hybrid DFT (HSE06) run on Ga₂PtBa [R3̄m], Sr-on-Ba substitution, 1 in 8 finished: density of states within about 0.4 eV of the Fermi level = 0.598 states/eV per atom
DFT (r2SCAN) run on Zn₄Pt₂Ba [P4₂/mnm], Au-on-Pt substitution, 1 in 8 finished: density of states within about 0.4 eV of the Fermi level = 0.292 states/eV per atom